At the DFT-r2SCAN level, NbN (space group Fm$\bar{3}$m) (under [111] uniaxial compressive stress) (remark: in r2SCAN the structure is unstable, or nearly so, even before it's strained) shows a bond distance r_Nb–N (bond stretched most by the load, compressive strain 19%) of 2.215 Å and a bond distance r_Nb–N (bond stretched most by the load, compressive strain 20%) of 2.219 Å.